DFT results

We ran r2SCAN+rVV10 on a surface As atom (bonded to Ga, and to 2 O of the adsorbate; 1.4 Å above the adsorbate-free surface's top heavy atom) beside reacted O3 (split into O2 (on As and Ga) and O (on Ga)) on bare, unpassivated (110) GaAs (coverage 0.74 per nm²) (remark: other products may be lower) and found that its d_As-Ga is 2.53 Å, its length of the shortest arsenic–oxygen bond to the adsorbate is 1.87 Å and its longest surface–adsorbate As–O bond is 1.89 Å.